Computed values

* (01-12)-oriented Ba2Cl6Mg surface (#147): r2SCAN+rVV10 surface energy 0.4 J/m2
* I4Mg3SnTe2 (#166): r2SCAN+rVV10 volume 33 Å³/atom
* SiY3 (#62): DFT-r2SCAN (remark: the magnetic order is undecided) net magnetic moment 0.3 μB/atom
* InLa5N4 (#194): DFT-r2SCAN volume 21 Å³/atom